Computed values

* Mo(110) surface covered by half a monolayer of oxygen on triply coordinated sites in a (2×1) pattern, reaction Ru(EtCp)2 → C14H17Ru* + H* (by C-H scission, on the surface's metal atoms; Ru(EtCp)2 = bis(ethylcyclopentadienyl)ruthenium) at a full inhibitor layer of aniline (bound by aniline → C6H6N* + ½ H2; 3.9 per nm²), less one molecule per cell,, in-plane cell area 1.82 nm²: rev-vdW-DF2//r2SCAN+rVV10 (remark: not checked against measurements) ΔE‡ relative to the separated reactants 0.88 eV, barrier height measured from the adsorbed state 1.49 eV, TS energy on the inhibited surface relative to that on the uninhibited surface, each at its best site 1.10 eV, reaction energy from the separated reactants to the adsorbed products 0.15 eV
* bare (111) face of copper, reaction C2H2N3* + H2 → triazole + H* at a full inhibitor layer of 1,2,4-triazole (bound by triazole → C2H2N3* + ½ H2; 5.4 per nm²), in-plane cell area 1.48 nm²: optB88-vdW//r2SCAN+rVV10 (remark: r2SCAN+rVV10 missed its lab check on layers' densities and losses; a higher saddle may lie on the way; a lower path may exist; an unconfirmed saddle) ΔE‡ relative to the separated reactants 0.96 eV, largest barrier from a minimum on the path itself 0.66 eV
* amorphous HfO2 film surface with an areal OH density of 6.7/nm², reaction O-[C6H15Si]* + Hf(NMe2)4 → O-Hf(NMe2)3* + [C6H15Si]NMe2 (Hf(NMe2)4 = tetrakis(dimethylamido)hafnium) at a full inhibitor layer of butyl(dimethylamino)dimethylsilane (bound by SiMe2(nBu)(NMe2) + H* → SiC6H15* + C2H7N; 2.5 per nm²), less one molecule per cell,, in-plane cell area 1.19 nm²: ωB97M-V//r2SCAN+rVV10 (remark: not checked against measurements; from a constrained structure, not a true saddle; one patch of a glass that a learned potential made) ΔE‡ relative to the separated reactants 1.00 eV, barrier height measured from the adsorbed state 1.84 eV
* clean TiN(100) surface, reaction Ru(acac)2(CO)2 → C12H13O6Ru* + H* (by C-H scission, with the H going to the surface's N; Ru(acac)2(CO)2 = bis(acetylacetonato)dicarbonylruthenium) at a full inhibitor layer of butanethiol (bound by BuSH → C4H9S* + ½ H2; 5.6 per nm²), in-plane cell area 1.78 nm²: optB88-vdW//r2SCAN+rVV10 (remark: not checked against measurements; from a constrained structure, not a true saddle; the inhibitors move aside, over an unknown barrier; the reference layer relaxed to a lower form) ΔE‡ relative to the separated reactants 4.82 eV, barrier height measured from the adsorbed state 5.47 eV, TS energy on the inhibited surface relative to that on the uninhibited surface, each at its best site 6.72 eV
* hydroxylated rutile SnO2(110), with 4.7 terminal OH and 4.7 bridging OH per nm², reaction O-[C3H9Si]* + Ru(EtCp)2 → O-Ru(EtCp)* + [C3H9Si]EtCp (Ru(EtCp)2 = bis(ethylcyclopentadienyl)ruthenium) at a full inhibitor layer of (dimethylamino)trimethylsilane (bound by SiMe3(NMe2) + H* → SiC3H9* + C2H7N; 2.3 per nm²), 1.29 nm² cell: rev-vdW-DF2//r2SCAN+rVV10 (remark: not checked against measurements; from a constrained structure, not a true saddle; sensitive to the slab's thickness) ΔE‡ relative to the separated reactants 5.25 eV, barrier height measured from the adsorbed state 5.72 eV
* bare (110) face of tungsten, reaction [C6H5O3P]H* + MoCl5 → [C6H5O3P]MoCl4* + HCl at a full inhibitor layer of phenylphosphonic acid (bound by PhPO3H2 → PC6H6O3* + ½ H2; 2.0 per nm²), in-plane cell area 1.48 nm²: r2SCAN+rVV10 (remark: not checked against measurements) ΔE‡ relative to the separated reactants -2.10 eV, reaction energy from the separated reactants to the adsorbed products -2.23 eV, reaction energy between isolated reactants and isolated products -1.80 eV
* amorphous SiO2 film surface with an areal OH density of 4.1/nm², reaction O-H* + Ru(tmm)(CO)3 → O-Ru(CO)3(tmm·H)* (Ru(tmm)(CO)3 = tricarbonyl(trimethylenemethane)ruthenium) at a full inhibitor layer of (dimethylamino)dimethyl(octyl)silane (bound by SiMe2(nOct)(NMe2) + H* → SiC10H23* + C2H7N; 2.8 per nm²), in-plane cell area 1.45 nm²: rev-vdW-DF2//r2SCAN+rVV10 (remark: not checked against measurements; from a constrained structure, not a true saddle; one patch of a glass that a learned potential made; the slab has a lower form) ΔE‡ relative to the separated reactants 3.77 eV, barrier height measured from the adsorbed state 4.46 eV, TS energy on the inhibited surface relative to that on the uninhibited surface, each at its best site 3.53 eV
* amorphous Al2O3 film surface with an areal OH density of 7.2/nm², reaction [C6H6N]* + InMe3 → Me* + [C6H6N]InMe2 (InMe3 = trimethylindium) at a full inhibitor layer of aniline (bound by aniline + OH* → C6H6N* + H2O; 4.5 per nm²), in-plane cell area 1.11 nm²: ωB97M-V//r2SCAN+rVV10 (remark: not checked against measurements; one patch of a glass that a learned potential made; the slab has a lower form) ΔE‡ relative to the separated reactants 1.31 eV, barrier height measured from the adsorbed state 1.86 eV, reaction energy from the separated reactants to the adsorbed products 1.15 eV, reaction energy between isolated reactants and isolated products 2.22 eV